Computed values

With RPBE//rev-vdW-DF2, we obtain for BH₂ on rhodium(111) with a Me-amd precoverage of 2.5 per nm² (1.57 nm² cell, Me-amd: N,N'-dimethylacetamidinate) (remark: the same calculation in rev-vdW-DF2 missed its lab check on clean surfaces; the clean surface's cell may differ in width) an adsorption energy relative to that on the clean surface (positive = destabilized) of 0.12 eV. With RPBE//rev-vdW-DF2, we obtain for Ir(MeCp)(chd) adsorbed on Ir(211) precovered with 7.7 O per nm² (1.82 nm² cell, chd: 1,3-cyclohexadiene) (remark: the same calculation in rev-vdW-DF2 missed its lab check on clean surfaces; an adsorbate's ring lies on the surface, and has nearly left its metal; an adsorbed state may be short-lived; it binds differently on the clean surface) an adsorption energy relative to that on the clean surface (positive = destabilized) of 2.99 eV.